Calculated properties

Q: What does r2SCAN+rVV10 with HSE06 band edges give for BiAlO3(11-20) with an IrO2(100) overlayer (remark: this method failed a lab check: a barrier's change between two metals on one substrate)?
A: The n-type barrier height is 1.14 eV.

Task: estimate the r2SCAN+rVV10 with HSE06 band edges result for Mg2NF(001) with a NbP(001) overlayer (remark: this method failed a lab check: a barrier's change between two metals on one substrate).
Answer: n-type barrier height 2.59 eV and p-type barrier height 1.08 eV

Q: What does r2SCAN+rVV10 with HSE06 band edges give for Bi2GeO5(110) with a TaN(10-10) [P-62m] overlayer (remark: this method failed a lab check: a barrier's change between two metals on one substrate)?
A: The n-type barrier height is 0.45 eV and the p-type barrier height is 2.99 eV.

Q: What does r2SCAN+rVV10 with HSE06 band edges give for Sc2O3(100) with a NbAs(001) overlayer (remark: this method failed a lab check: a barrier's change between two metals on one substrate)?
A: The n-type barrier height is 3.55 eV and the p-type barrier height is 2.13 eV.

Q: What does r2SCAN+rVV10 with HSE06 band edges give for monolayer Bi2Se3 on Sn(100) (remark: this method failed a lab check: a barrier's change between two contacts, against spectra)?
A: The n-type barrier height is -0.883 eV.

Task: estimate the r2SCAN+rVV10 with HSE06 band edges result for MgSiN2(010) with a NiS(11-20) overlayer (remark: this method failed a lab check: a barrier's change between two metals on one substrate).
Answer: n-type barrier height 3.70 eV and p-type barrier height 1.89 eV

Task: estimate the r2SCAN with HSE06 band edges result for TaRh3 on In2AsP(001) (remark: this method failed its lab check).
Answer: n-type barrier height 0.17 eV and p-type barrier height 0.58 eV

Q: What does r2SCAN+rVV10 with HSE06 band edges give for Cd2GeAs4(001) with a Ta2Se3(10-1) overlayer (remark: this method failed a lab check: a barrier's change between two metals on one substrate)?
A: The n-type barrier height is 0.60 eV and the p-type barrier height is 0.13 eV.

Q: What does r2SCAN with hybrid band edges give for a-YO0.91N0.39 on Ga2AsP (remark: a learned potential made the glass; this method failed its lab check)?
A: The electron tunneling barrier is 0.654 eV.

Task: estimate the r2SCAN with HSE06 band edges result for 4H-SiC(000-1) with a CuTe overlayer (remark: this method failed its lab check).
Answer: n-type barrier height 1.89 eV and p-type barrier height 1.25 eV

Q: What does r2SCAN+rVV10 with HSE06 band edges give for Ir(001) bonded to LiTaO3(11−20)?
A: The n-type barrier height is 1.96 eV.

Task: estimate the r2SCAN+rVV10 with HSE06 band edges result for cubic BN(111)B with a Cu3Al(100) overlayer (remark: this method failed a lab check: a barrier's change between two metals on one substrate).
Answer: n-type barrier height 3.22 eV and p-type barrier height 2.57 eV

Q: What does r2SCAN+rVV10 with HSE06 band edges give for the Ag(110)/monolayer BiOI junction (remark: this method failed a lab check: a barrier's change between two contacts, against spectra)?
A: The n-type barrier height is -0.736 eV.

Task: estimate the r2SCAN+rVV10 with HSE06 band edges result for Bi2S3(100) with a ThNi2(10-10) overlayer (remark: this method failed a lab check: a barrier's change between two metals on one substrate).
Answer: n-type barrier height -0.07 eV

Task: estimate the r2SCAN+rVV10 with HSE06 band edges result for Fm-3m Ca(110) on Cmc21 Bi2SiO5(110) (remark: this method failed a lab check: a barrier's change between two metals on one substrate).
Answer: n-type barrier height 0.19 eV

Task: estimate the r2SCAN+rVV10 with HSE06 band edges result for Mg2Ge(111) with a PtAl(111) overlayer (remark: this method failed a lab check: a barrier's change between two metals on one substrate).
Answer: n-type barrier height 0.44 eV and p-type barrier height -0.02 eV